Computed values

tetragonal LaNi$_2$As$_2$ (P4/nmm) by r2SCAN -> formation energy -0.9 eV per atom
monoclinic Tm$_2$Cd$_6$Zn (C2/m) by r2SCAN -> formation energy -0.3 eV per atom
rhombohedral lithium bismuthate (R3c) by r2SCAN -> shear modulus 73 GPa, Young's modulus 178 GPa
hexagonal NaPdH (P-6m2) by r2SCAN -> density 5.39 g/cm³, energy above competing phases 61 meV/atom, cohesive energy 2.72 eV/atom, states at Fermi level 0.16 per eV per atom